Calculated properties

compound  system  theory  remark  shift of the onset of the O K-edge absorption (relative to the same atom without the defect) [eV]  shift of the centroid of the O K-edge absorption (relative to the same atom without the defect) [eV]
amorphous indium gallium zinc oxide with an atomic ratio of In:Ga:Zn = 1:2:1  O atom (neighbours Ga at 1.94 Å (which has 5 O), Ga at 1.98 Å (5 O), Zn at 1.99 Å (4 O), Zn at 2.48 Å (4 O); 2.53 Å from the defect) at an O vacancy (charge 0; the missing O was bonded to 1 In and 2 Zn; nearest metals Zn at 1.6 Å, In at 1.6 Å, Zn at 1.9 Å, Ga at 3.4 Å and Ga at 3.6 Å)  r2SCAN with half a core hole  such values missed their lab check; a learned potential made the glass  -0.91  -0.32